Computed values

* platinum nickel silicide (Pt2NiSi4) in R-3m, neutral Si-site vacancy (9-fold site), 28-atom cell: BEEF-vdW density of states within about 0.4 eV of the Fermi energy 0.374 states/eV per atom
* barium niobium oxide (BaNb7O9) in P4/mmm, Ga incorporated on the Nb sublattice (site 3 of 3), 1 in 14: HSE06 density of states within about 0.4 eV of the Fermi energy 0.148 states/eV per atom
* Nb6CN2 in P-31m, (10-10) surface, 4.6 Å film: r²SCAN surface energy σ 2.66 J/m^2
* yttrium hafnium iridium silicide (Y2HfIrSi2) in P-4m2: SevenNet-0 (machine-learned potential) cell volume per atom 20.3 Å³/atom
* Sc-Ni-Bi compound Sc5Ni2Bi in I4/mcm: HSE06 density of states within about 0.4 eV of the Fermi energy 0.715 states/eV per atom
* In2AlAs3 in P-3m1, (10-10) surface, 16.9 Å film: r²SCAN work function φ 4.56 eV
* zinc hafnium nitride (ZnHfN2) in R-3m: HSE06 calculated energy gap 2.24 eV
* Ti-Co-Pd compound Ti2CoPd in P4/mmm, (110)-oriented surface, 4.0 Å film: PBEsol (remark: doubtful) net magnetization 0.04 μ_B/atom